Simulation summary

monoclinic Sc₃Se₄ (C2/m)
functional: DFT (r2SCAN)
maximum phonon energy: 35 meV

hexagonal Zr₂NiAs₂ (P6₃/mmc)
functional: DFT (r2SCAN)
maximum phonon energy: 42 meV

hexagonal LaMg₄Cu (P6̄2m)
functional: DFT (r2SCAN)
maximum phonon energy: 36 meV

orthorhombic ZrGe₂ (Cmcm)
functional: DFT (r2SCAN)
maximum phonon energy: 32 meV